Computed values

orthorhombic Mn3Ba4O10 (space group Cmce) was studied in a study of an altermagnet's splitting in HSE06 (with r2SCAN's k-mesh correction) (remark: from a coarse k-mesh), where its average altermagnetic spin splitting (HSE06) equals 0.006 eV. Within r2SCANh, tetragonal Al2Lu2SrO7 (space group I4/mmm) is found to have an atomic volume of 11 Å³ per atom. Within r2SCAN+rVV10, tetragonal LiCs2Br3 (space group I-4m2) is found to have a formation energy per atom of -1.9 eV/atom. Within r2SCAN, orthorhombic YGe3 (space group Cmcm) is found to have a crystal density of 6.16 g/cm3, an E_hull (compound itself excluded from the hull) of 43 meV atom⁻¹, an E_coh of 4.41 eV/atom and a DOS at EF of 0.30 per eV per atom. Fe4O5F (space group P1) was studied in r2SCAN+U, where its calculated minimum direct band gap equals 1.52 eV. tetragonal Pd2NiMn3 (space group P4/mmm) was studied in PBE, where its maximum local moment m_max equals 3.71 μ_B, its magnetization equals 0.00 T, its absolute value of the spin polarization at EF equals 0.0 % and its E(lowest non-FM order) − E(FM) equals -237 meV per magnetic atom. Within the learned potential PET-MAD, at its own relaxed structure and not DFT's, AlNb3O6 (space group P63/mcm) is found to have a volume of the structure optimised with an ML potential alone of 10.92 Å³ per atom, a formation energy of the structure optimised solely with a machine-learnt potential of -2.730 eV/atom and a ML-predicted energy above hull at the ML-relaxed geometry of 16 meV atom⁻¹. monoclinic Fe3Ni6Ge3O16 (space group C2) was studied in r2SCAN, where its net spin moment equals 0.6 μ_B/atom. Within HSE06, MgMo2O7 (space group C2) is found to have a formation energy per atom of -2.1 eV/atom. Within r2SCAN, orthorhombic Ga2IrLa (space group Cmcm) is found to have a crystal density of 9.58 g/cm3, an E_hull (compound itself excluded from the hull) of 45 meV atom⁻¹, an E_coh of 4.97 eV/atom and a DOS at EF of 0.69 per eV per atom. orthorhombic Sn3Pt3ZrTh2 (space group Imm2) was studied in r2SCAN, where its net spin moment equals 0.0 μ_B/atom. Within r2SCAN+rVV10, trigonal V2UO6 (space group P-31m) is found to have an average voltage vs. Li down to 0.05 V of 0.72 V, a Li storage capacity down to 0.05 V of 738 mAh/g and a ΔV/V (Li half-cell, discharged to 0.05 V) of 84 %. monoclinic Lu2SbO3Br3 (space group C2/m) was studied in r2SCAN+D4, where its atomic volume equals 20 Å³ per atom. orthorhombic Co2Ca2O5 (space group Ima2) was studied in r2SCAN, where its maximum local moment m_max equals 2.68 μ_B, its magnetization equals 0.18 T, its absolute value of the spin polarization at EF equals 39 % and its E(lowest non-FM order) − E(FM) equals -78 meV per magnetic atom. Within HSE06, monoclinic ArCsZnCl3 (space group P21) is found to have a calculated VBM–CBM gap of 6.1 eV. Within r2SCAN+rVV10, trigonal AlPd2NaO6 (space group P-31m) (along: 0 0 1) is found to have an ideal tensile strength (ITS) of 7.0 GPa and a strain at ultimate tensile strength (UTS) of 44 %.